DFT results

crystal & case & functional & remark & effective activation energy of defect diffusion, charge state +2, 100 to 400 °C [eV] & log₁₀(D₀ / cm² s⁻¹) for charge state +2, 100–400 °C \\
\hline
V_O defect in amorphous InGaZnO4 with a low density of 5.24 g/cm³ & 168-atom cell, configuration 7 & HSE06 + transition-state theory with r²SCAN prefactors & a learned potential made the glass; not checked against measurements; corrected for the glass's own relaxation; a lower path may be missing & 1.44 & -0.1 \\